Calculated properties

HSE06 hybrid DFT run on Ca2N3Sb [#15] (remark: without LO-TO splitting) finished: highest phonon wavenumber at q = 0 (without LO–TO splitting) = 681 cm⁻¹
PET-OMat-S (machine-learned potential) run on CdMg2Te6Zn3 [#156] (remark: without LO-TO splitting) finished: highest phonon wavenumber at q = 0 (without LO–TO splitting) = 278 cm⁻¹
HSE06 hybrid DFT run on CdHgSe4Zn2 [#8], under uniaxial strain of +1% in the [100] direction (remark: without LO-TO splitting) finished: highest phonon wavenumber at q = 0 (without LO–TO splitting) = 205 cm⁻¹
PET-OMAD-S (machine-learned potential) run on InMg2SnSr [#107], shear strain of +5.4% between the [110] and [001] directions (remark: without LO-TO splitting) finished: highest phonon wavenumber at q = 0 (without LO–TO splitting) = 233 cm⁻¹